Calculated properties

HISS predicts that MoRu3Si4 [R3] has a volume of 13.0 Å³ per atom.
hybrid DFT (HSE06) predicts that Be2CuAlTe4 [I-42m] (under an applied pressure of 1.5 GPa) has a volume of 24.3 Å³ per atom.
DFT (PBEsol) gives CuCoPd2As2 [P-4m2] a volume of 14.0 Å³ per atom.
DFT (r2SCAN) predicts that AuNi2 [I4/mmm] has a volume of 12.9 Å³ per atom.